ordered Hg0.8Cd0.2Se (I-4m2) by r2SCAN+rVV10 => volumetric mass density 7.53 g/cm3, decomposition energy ΔEd (compound minus competing phases) 22 meV per atom, cohesion energy 2.11 eV atom⁻¹
V3O (P21/m), (130) surface by r²SCAN => surface formation energy 1.56 J m-2